DFT results

With r2SCAN+rVV10, we obtain for CuCd₂GaTe₄ in I-42m a compression modulus of 49 GPa.